compound & symmetry & system & functional & remark & result \\
\hline
SrMg2Bi2 & C2/m & - & r²SCAN & - & a 7.085 angstrom; lattice parameter b 6.162 angstrom; lattice parameter c 7.595 angstrom; D$_{calc}$ 5.742 g/cm³; mean distance to the closest neighbouring atom 3.025 angstrom; conventional unit cell angle β 104.8 ° \\
Sc$_7$Te & Cmcm & - & LDA & - & near-Fermi-level density of states (DOS, window half-width ≈ 0.4 eV) 1.381 states/eV per atom \\
LuFeNO & P4/mmm & (110) surface, 4.6 Å film & HSE06 & - & net spin moment 1.00 μB/atom \\
MnPtCu$_2$ & P4/mmm & Zn$_\text{Pt}$ center, 1 in every 8 substituted & r²SCAN & - & substitution energy 1.47 eV \\
Mg$_6$Pd$_2$Zn & P$\bar{3}$m1 & (11$\bar{2}$0) face, film thickness 4.6 Å & HISS & doubtful & near-Fermi-level density of states (DOS, window half-width ≈ 0.2 eV) 0.435 states/eV per atom \\
CdAl$_4$SbAsP$_2$Se & Pm & - & r²SCAN & - & cell volume per atom 24.0 Å^3/atom \\
ThSi2-type YSi$_2$ & - & - & r²SCAN+SOC & - & near-Fermi-level density of states (DOS, window half-width ≈ 0.4 eV) 0.422 states/eV per atom \\
MgLu$_2$Ni$_9$ & R3m & - & PBEsol & - & near-Fermi-level density of states (DOS, window half-width ≈ 0.4 eV) 1.019 states/eV per atom; spin polarization near the Fermi level -16.10 %; Voigt–Reuss–Hill shear modulus 71.68 GPa; VRH Young's modulus 187.0 GPa; elastic stiffness constant C$_{11}$ 258.7 GPa; elastic stiffness constant C$_{12}$ 118.5 GPa \\
V5IrGa2 & I4/mmm & - & PBEsol & - & formation energy from the elements -0.22 eV atom⁻¹ \\
C14 Be$_2$W & - & - & WC & - & near-Fermi-level density of states (DOS, window half-width ≈ 0.4 eV) 0.246 states/eV per atom \\
RaAl$_2$Te$_4$ & I422 & K$_\text{Ra}$ center, 1 in every 4 substituted & r²SCAN+rVV10 & - & substitution energy 2.80 eV \\
Cd$_2$OS & Cm & (010) face, film thickness 7.7 Å & r²SCAN+D3(BJ) & - & ionization potential (IP) 6.03 eV \\
Ag$_3$Te$_2$ & P$\bar{4}$2$_1$m & (001) face, film thickness 10.2 Å & BLYP & doubtful: it includes the strain energy of another functional's geometry & E$_{surf}$ 0.11 J/m^2 \\
Ti$_2$TaNbC$_3$ & R3m & - & r²SCAN & - & cell volume per atom 11.9 Å^3/atom \\
Ba$_2$Zr$_3$O$_8$ & C2/m & - & rigid-ion Morse (force field) & - & lowest Γ-point phonon frequency excluding acoustic modes (imaginary reported as negative) 83.21 cm-1 \\
V2Pd & P4/nmm & - & PBEsol & without LO-TO splitting & maximum zone-center phonon frequency (no LO-TO splitting) 331 cm-1 \\
Sr$_3$Fe$_2$O$_7$ & I4/mmm & N$_\text{O}$ center (site 1 of 3), 1 in every 28 substituted & r²SCAN & - & near-Fermi-level density of states (DOS, window half-width ≈ 0.4 eV) 0.179 states/eV per atom; spin polarization near the Fermi level 14.23 %; cell spin magnetic moment 30.36 μ_B; maximum atom-resolved spin moment 3.300 μ_B \\
Sc$_4$IrAl$_3$ & Pmmm & - & r²SCAN-L & - & near-Fermi-level density of states (DOS, window half-width ≈ 0.4 eV) 0.423 states/eV per atom \\
Sr$_2$NiCu & P6$_3$/mmc & (10$\bar{1}$0) face, film thickness 7.2 Å & HSEsol & doubtful: it includes the strain energy of another functional's geometry & E$_{surf}$ 0.79 J/m^2 \\
AuCu$_2$ & I4/mmm & (110) face, film thickness 6.5 Å & HISS+SOC & doubtful & electron work function 4.90 eV \\
KInO$_2$ & R$\bar{3}$m & Zn$_\text{In}$ center, 1 in every 7 substituted & PBEsol & - & substitution energy 2.63 eV \\
MgPb$_2$Se$_3$ & P$\bar{3}$m1 & Br$_\text{Se}$ center (site 3 of 4), 1 in every 18 substituted & r²SCAN+rVV10 & - & substitution energy 0.02 eV \\
Ni3Ti-type TiPt$_3$ & - & Na$_\text{Pt}$ center (site 1 of 2), with 2.78% sodium & PBEsol & doubtful: the average over energy may be far from the value at the Fermi level itself, and can even change the other way & near-Fermi-level density of states (DOS, window half-width ≈ 0.4 eV) 0.551 states/eV per atom \\
MgCu$_2$Se$_2$ & R$\bar{3}$m & - & PBEsol & without LO-TO splitting & maximum zone-center phonon frequency (no LO-TO splitting) 309 cm-1 \\
Na$_5$Co$_2$S$_4$Br & I4mm & V$_\text{Co}^{×}$ center, 36-atom host supercell & HSE06 & - & theoretical max. energy gap near E$_F$ 2.256 eV; theoretical E$_{LUMO}$ − E$_{HOMO}$ 0.558 eV; cell spin magnetic moment 1 μ_B; maximum atom-resolved spin moment 2.390 μ_B \\
ordered CaAs$_{1.75}$P$_{0.25}$ & Cm & - & r²SCAN & - & cell volume per atom 22.7 Å^3/atom \\
Sr$_2$CdAs$_2$ & Cmc2$_1$ & - & revTPSS & - & theoretical max. energy gap near E$_F$ 0.633 eV; theoretical E$_{LUMO}$ − E$_{HOMO}$ 0.633 eV \\
Fr$_4$AuCl$_3$ & Cmmm & Cl$_\text{Au}^{×}$ center, supercell size: 32 atoms, reference: pure elements & r²SCAN+D4 & - & formation enthalpy -4.02 eV \\
GaBP2 & P3m1 & Zn substituting for B (site 2 of 2), 1 in 8 & MS0 & doubtful: it includes the strain energy of another functional's geometry & substitution energy 0.68 eV \\
BaCa$_2$LaNi & P4/mmm & La$_\text{Ba}^{×}$ center, supercell size: 30 atoms, reference: pure elements & r²SCAN+SOC & - & formation enthalpy 0.31 eV \\
YSc4Hf & Amm2 & Zr substituting for Y, 1 in 6 & PBEsol & - & near-Fermi-level density of states (DOS, window half-width ≈ 0.4 eV) 1.476 states/eV per atom \\
Ag$_2$SnSSe$_2$ & Cmc2$_1$ & (010) face, film thickness 3.6 Å & HSE06 & - & theoretical direct band gap 1.964 eV \\